Computed values

## tetragonal Ag2MnGeS4 [#121]
PET-OMat-S (machine-learned potential) results
remark: not the ground state
ΔEf: -0.18 eV atom⁻¹

## monoclinic CaYScTe2Se2 [#10]
r2SCAN+SOC results
remark: doubtful: it includes the strain energy of another functional's geometry
ΔEf: -1.87 eV atom⁻¹

## orthorhombic ordered Sc0.75Ga0.25N [#47]
MACE-MPA-0 (machine-learned potential) results
ΔEf: -1.44 eV atom⁻¹

## monoclinic Co2Ru2GeSi3 [#6]
PBE results
remark: doubtful: it includes the strain energy of another functional's geometry
ΔEf: -0.42 eV atom⁻¹